Simulation summary

According to DFT (r2SCAN), Ga₄Se₃ in Pnnm, orthorhombic has an effective mass of electrons along the crystallographic a axis of 0.18 m0, a me*[001] of 0.22 m0 and an electron effective mass along b of 0.26 m0. At the DFT (r2SCAN) level, BeCu₄Hf in R3m, rhombohedral shows a width of the hyperbolic region of 0.00 eV and an interband ε2 averaged over 800–2500 nm of 43. According to DFT (r2SCAN), Pd₂Rh₂Fe₅ in C2/m, monoclinic has a Fe 3d projected DOS at the Fermi level (states/eV per Fe atom) of 0.69, a Rh 4d projected DOS at the Fermi level (states/eV per Rh atom) of 0.61 and a Pd 4d projected DOS at the Fermi level (states/eV per Pd atom) of 0.34. At the r2SCAN+rVV10 level, Ge4Se3S in P-1 shows an electron effective mass perpendicular to the ab plane of 0.11 m0, an electron effective mass me* at 24° from a of 1.0 m0 and a conduction-band effective mass 28° off the ac-plane normal of 1.1 m0. According to DFT (r2SCAN), Ta2Nb5 in R-3m has a wavelength at the reflectance minimum of 590 nm and a R_min at the reflectivity dip of 49 %. At the r2SCAN+rVV10 shifted to the HSE06 gap level, LaBr₃ (lanthanum(III) bromide) in Cmcm, orthorhombic shows a photon energy at which the direct absorption coefficient reaches 1 μm⁻¹ of 4.27 eV, a calculated E_onset − Eg of 0.45 eV, a photon energy at which the direct absorption coefficient reaches 10 μm⁻¹ of 4.64 eV, a direct-transition absorption coefficient α(589 nm) of 0.00 per μm and a η_max of an ideal 0.5 μm thick solar cell (direct transitions only) of 0.0 %. According to DFT (r2SCAN), TiCoCuZn in F-43m has a net magnetic moment μ of 0.0 μB/atom. At the DFT (r2SCAN) level, Au₂Cu₂Hf in R-3m, rhombohedral shows a lightness (L*) of 73, a CIELAB a* of 3, a CIELAB b* of -1 and a chroma (C*ab) of 3. According to r2SCAN+U, FeGd₂SbO₇ in Imma, orthorhombic has a minimum Sb–O interatomic distance of 1.97 Å, a minimum Fe–O interatomic distance of 2.02 Å and a minimum Gd–O interatomic distance of 2.21 Å. According to DFT (r2SCAN), TlGd in P4/mmm, tetragonal has a compression modulus of 57 GPa. At the hybrid DFT (HSE06) level, CrAlS₃ in Cmc2₁, orthorhombic shows a calculated energy gap of 2.1 eV. According to DFT (r2SCAN), Bi₂PtTi₄ in I4/mcm, tetragonal has a Ti magnetic moment of 0.78 Bohr magnetons, a Pt magnetic moment of 0.05 Bohr magnetons and a Bi magnetic moment of -0.08 Bohr magnetons. According to r2SCAN+rVV10, CsUTe2 in P63/mmc has a cell volume per atom of 41 Å3/atom. At the DFT (r2SCAN) level, InAg₅Eu in Pnma, orthorhombic shows a mean net atomic charge of Eu from Bader analysis of 1.36 e, a mean net atomic charge of Ag from Bader analysis of -0.30 e and a mean net atomic charge of In from Bader analysis of 0.14 e. At the r2SCAN+rVV10 level, α-zirconium phosphate (Zr(HPO₄)₂·H₂O) shows a m*_DOS,h of 9.9 m0, a Nv at 300 K of 7.8e+20 cm^-3 and a splitting of the top two valence bands of 0.00 eV. According to DFT (r2SCAN), Y₄CaSe₅ in R-3m, rhombohedral has a real part of the dielectric constant at a wavelength of 633 nm of -4.2 and an imaginary part of the dielectric function at 633 nm of 2.1.